| crystal | space group | system | functional | total energy per atom referenced to zero strain [meV atom⁻¹] | uniaxial tensile stress (negative in compression) [GPa] |
|---|---|---|---|---|---|
| K2HOCl | P21/m | -1% uniaxial strain along [001] | MACE-MPA-0 (machine-learned potential) | 0.209 | -0.298 |